HSE06 hybrid DFT gives the (10-10) surface of YNi2In (space group P63/mmc) (3.8 Å film) a work function of 3.13 eV.

HSE06 hybrid DFT gives an As-for-Ge substitution (site 1 of 11) in ordered Ge0.6875Si0.3125 (space group P1, triclinic) (substituted fraction x = 1/44) a calculated widest band gap in the vicinity of the Fermi level of 0.987 eV and a calculated energy of the lowest unoccupied state relative to the highest occupied state of 0.000 eV.

MACE-MPA-0 (machine-learned potential) gives Hf1 O8 Sr6 (space group Fm-3m, cubic) a bulk modulus B of 82 GPa.

BEEF-vdW predicts that a Sb-for-Nb substitution in Mo1 Nb1 Se8 Ta2 (space group P-6m2, hexagonal) (substituted fraction x = 1/4) (remark: doubtful: the cells may differ in a second way, such as a distortion that only some of them made, so their differences needn't come from the stated change) has an electronic density of states near the Fermi level (within about 0.4 eV) of 0.485 states/eV per atom.

vdW-DF3-opt1 predicts that As1 B24 C5 (space group Cm, monoclinic) (mid pair) (remark: doubtful: it includes the strain energy of another functional's geometry) has an energy change ΔE on forming the pair from isolated defects of 0.347 eV.

TM predicts that Bi1 Ca1 O3 (space group P21/c, monoclinic) (remark: doubtful: it includes the strain energy of another functional's geometry) has a formation energy from the elements of -1.96 eV atom⁻¹.

PET-OMat-S (machine-learned potential) gives Ga1 N1 Nb1 Ta2 (space group Cmc21, orthorhombic) a formation energy from the elements of -0.67 eV atom⁻¹.

PBE0@PBE gives a (001) film of ZrO2 (zirconia) (approx. thickness 8 Å, S instead of the outermost O) a calculated min. direct gap of 3.865 eV.

HSE06 hybrid DFT gives ordered ZnS0.2Se0.4Te0.4 (space group I-4m2, tetragonal) a formation energy from the elements of -0.76 eV atom⁻¹.

HSE06 hybrid DFT gives a neutral Sn monovacancy (next to 4 S and 2 Se) in a sheet of S1 Se1 Sn1 (supercell size: 24 atoms) an IP of 6.15 eV.

HSE06 hybrid DFT gives the (110) surface of VPt4 (space group I4/m) (13.0 Å film) a calculated band-gap energy of 0.00 eV.

HSEsol predicts that a sheet of BiSbSeTe2 has an IP of 5.59 eV.